Crystal  Symmetry  System  Method  Remark  Isotropic part of the zinc-67 hyperfine coupling [MHz]  Zn-67 anisotropic HFCC A_dip (A∥ = A_iso + 2A_dip) [MHz]
AlN (aluminum nitride)  -  Mg_Al–Zn_Al pair, charge -1, spin 1/2, about Cs symmetry, nucleus: Zn with 4 N at 1.97 to 2.11 Å, part of the defect, 2.11 Å from the atom with the most spin  r2SCAN on HSE06 geometries  the isotropic part lacks core polarization  -44.7  9.15
wurtzite ZnO  P63mc  vanadium (V, which isn't a vacancy) on Zn's site, charge +1, spin 1, about C3v symmetry, nucleus: Zn with 4 O at 1.96 to 2.02 Å, 3.26 Å from the atom with the most spin, mean of 3 alike  PBEsol on HSE06 geometries  the isotropic part lacks core polarization  5.55  0.14